Li₂Rh (space group I4/mcm, No. 140) | r2SCAN | enthalpy of formation: -0.1 eV per atom
ordered Mg₀.₇Zn₀.₃F₂ (space group Pmn2₁, No. 31) | r2SCAN | net magnetic moment μ: 0.0 μB/atom